Calculated properties

formula; symmetry; case; theory; remark; result; expt.
ordered Ga0.5Al0.5N; No. 156; +1.5% biaxial strain in the (0001) plane; revPBE+D3(BJ); -; mh* (harmonic average over directions) 0.626 mₑ; -
Rb2CsScF6; I4/m; -; r²SCAN; doubtful; mh* (harmonic average over directions) 3.534 mₑ; -
Cu2GaAlTe4; No. 82; +2.4% uniaxial strain along [100]; PBE+D3(BJ); -; mh* (harmonic average over directions) 0.115 mₑ; -
ordered Cd0.5Zn0.5Se; No. 164; on the lattice of CdZnTe2; r2SCAN+rVV10; -; mh* (harmonic average over directions) 1.451 mₑ; -
Sn4Si4Te9S3; No. 1; -; LDA; -; mh* (harmonic average over directions) 0.681 mₑ; -
ordered Ge0.5Si0.5O2; No. 5; -0.5% uniaxial strain along [001]; PBEsol; doubtful; mh* (harmonic average over directions) 4.410 mₑ; -
RbLiTa2O6; No. 155; on the lattice of KLiTa2O6; PBEsol; -; mh* (harmonic average over directions) 1.806 mₑ; -
GaLu3O6; No. 146; on the lattice of GaSc3O6; r²SCAN; doubtful; mh* (harmonic average over directions) 4.067 mₑ; -
ordered Si0.5Sn0.5O2; No. 65; -; PBE; -; mh* (harmonic average over directions) 1.409 mₑ; -
K2CdSiSe4; I-4; -; LDA; doubtful; mh* (harmonic average over directions) 1.707 mₑ; -
GaNbO4 (gallium orthoniobate); No. 65; -; PBEsol; -; "mh* (harmonic average over directions) 1.750 mₑ; VRH shear modulus G 97.01 GPa; Hill Young's modulus EH 250.6 GPa"; -
delafossite ScCuO2; R-3m; +0.75% shear strain between [11-20] and [1-100]; PBEsol; doubtful; mh* (harmonic average over directions) 0.895 mₑ; -
ordered Si0.75Ge0.25O2; No. 47; +1.5% uniaxial strain along [100], other dimensions held; GLLB-SC; -; mh* (harmonic average over directions) 1.516 mₑ; -
Pb2ScNbO6; Pmm2; -; PBE; doubtful; mh* (harmonic average over directions) 0.536 mₑ; -
MgSnO2; No. 6; at 5 GPa; optB88-vdW; -; mh* (harmonic average over directions) 2.644 mₑ; -
K2Sn2Se5; No. 15; +2% biaxial strain in the (010) plane; PBEsol; -; "mh* (harmonic average over directions) 0.958 mₑ; strain energy 3.024 meV per atom; mean in-plane stress σ∥ (positive = tensile) 0.816 GPa"; -
TiO2 (titanium(IV) oxide); No. 14; on the lattice of HfO2; PBEsol; doubtful: a control may not isolate what it is meant to, or may not be quite as described; mh* (harmonic average over directions) 1.885 mₑ; unstrained TiO2 (anatase, I41/amd): hole mass = 0.8 m_e (298 K)
ZrSi7C8; No. 156; on the lattice of GeSi7C8; PBE; -; mh* (harmonic average over directions) 1.964 mₑ; -
demicheleite-(Cl) (BiSCl); Pnma; -; LDA; -; mh* (harmonic average over directions) 0.600 mₑ; -
orthorhombic MgSiN2; Pna21; +1.6% biaxial strain in the (001) plane, other dimensions held; PBE; -; "mh* (harmonic average over directions) 1.422 mₑ; strain energy 7.208 meV per atom; mean in-plane stress σ∥ (positive = tensile) 6.577 GPa"; -
Ag5Ti2F13; No. 12; +1% biaxial strain in the (001) plane; PBE; doubtful; mh* (harmonic average over directions) 4.800 mₑ; -
SnGe3Se3Te; No. 6; -; rev-vdW-DF2; -; mh* (harmonic average over directions) 0.347 mₑ; -
GaAl2NP2; I-4m2; -; PBE+D3; -; mh* (harmonic average over directions) 0.256 mₑ; -
PbTi2SiO8; No. 156; at 2 GPa; PBEsol; doubtful; mh* (harmonic average over directions) 2.570 mₑ; -